Simulation summary

## reaction Ru(dmpd)2* → Ru(CH3C(CH)CHC(CH2)CH3)(dmpd)* + H* on Ru(0001), dmpd: 2,4-dimethylpentadienyl
RPBE//rev-vdW-DF2 results
energy of the transition state relative to the gas-phase reactant: 1.31 eV